the gas-phase dissociation La(iPrCp)⁺ (rearranged) → La + iPrCp⁺ (rearranged) was studied in ωB97M-V//ωB97X-D3(BJ) (remark: not checked against measurements; an atom's spin-orbit lowering may be too small), where its ΔE_diss(0 K) equals 6.52 eV.
An O atom (bonded to 3 Ga; 3.75 Å from the defect) at an O vacancy holding one H (charge -1; as H on metal; the missing O was bonded to 3 Ga; nearest metals Ga at 1.7 Å, Ga at 1.9 Å, Ga at 2.2 Å, Ga at 2.7 Å and Ga at 3.2 Å) in non-crystalline Ga2O3 was studied in LAK on r2SCAN geometries (remark: such values missed their lab check; a learned potential made the glass; metals trap two of the electrons, and in HSE06 such forms are almost never as stable as charge +1), where its ¹⁷O quadrupole coupling C_Q (eQV_zz/h) equals 3.24 MHz.
Within r2SCAN molecular dynamics, one impact of a neutral 6.8 eV Xe atom on adsorbate-free Pt(111) (incident at 30° from the normal, on a line that passes 1.76 Å from Pt at the top and 1.02 Å from Pt at the top, slab at 0 K, depths below the host's highest atom, negative above it) (remark: one trajectory, not a mean) is found to have a total kinetic energy of the slab atoms after 377.7 fs of 1.99 eV and a total kinetic energy of the slab atoms after 419.7 fs of 1.28 eV.
Within rev-vdW-DF2, the reaction Ti(C6H6)* → Ti* + C6H6* on Al-terminated Al3Ti(110) (remark: this method missed its lab check; the saddle has no imaginary mode on a rigid slab) is found to have a reaction barrier measured from the adsorbed reactant of 2.30 eV.
Within TASK, a C vacancy with N in place of Si beside it near the interface of SiO2 on the polar faces of 4H-SiC (3.8 Å into the 4H-SiC from interface 1, the Si face, (0001), of 4H-SiC against SiO2) (remark: one site in one model; the defect moves or rebonds away from this site; includes a wider rearrangement of the stack; the same calculation in HSE06 missed its lab check) is found to have an ε(-1/-2) − E_VBM, 4H-SiC of 1.69 eV and an ε(-2/-3) − E_VBM, 4H-SiC of 2.37 eV.
Within ωB97M-V//ωB97X-D3(BJ), gaseous NbI2 (name: niobium diiodide) (remark: the doublet is spin-contaminated, so the true gap may differ much) is found to have a ΔE_elec (doublet − quartet) of 0.50 eV.
gas-phase negative ion formation via e⁻ + WO2H → W(O)H + O⁻ was studied in PBE0-D3(BJ)//ωB97X-D3(BJ) (remark: not checked against measurements), where its 0 K thermochemical limit for the reaction equals 5.80 eV.
Within PW6B95-D3(BJ)//ωB97X-D3(BJ), the gas-phase oxidative addition of H2 to Pt(CH3)2(CO)2 to form PtH2(CH3)2(CO)2 (remark: the same calculation in ωB97M-V missed its lab check on activation energies) is found to have an enthalpy of activation at 298 K (singlet pathway, from separated reactants) of 122.4 kJ mol⁻¹.